DFT results

InGaZnO4 (R3m) with Ti on 25% of the Zn sites (3.1×10²¹ cm⁻³), crystal with Ga and Zn in separate layers, periodic array of neutral dopants, at the undoped r2SCAN lattice, no spin-orbit coupling / LAK on r2SCAN geometries (remark: not checked against measurements; dopant states pin the Fermi level, so the carrier count is an estimate; the valence band edge is ill-defined) / mean energy of the second-lowest majority-spin Ti d level in the conduction band (above the valence band edge): 5.37 eV / bottom of the second-lowest majority-spin Ti d level in the conduction band (above the valence band edge): 5.08 eV / top of the second-lowest majority-spin Ti d level in the conduction band (above the valence band edge): 5.89 eV / filling of the second-lowest majority-spin Ti d level in the conduction band: 0.0 % / share on Ti of the second-lowest majority-spin Ti d level in the conduction band: 64 %